Simulation summary

* the gas-phase reaction BMe2(NEtMe) → BMe2(NHMe) + C2H4: transition-state theory on CCSD(T)//PBE0-D3(BJ) (remark: not checked against measurements) log10 of the high-pressure-limit rate constant in s⁻¹ at 200 °C -25.0, log10 of the high-pressure-limit rate constant in s⁻¹ at 300 °C -18.2, log10 of the high-pressure-limit rate constant in s⁻¹ at 400 °C -13.5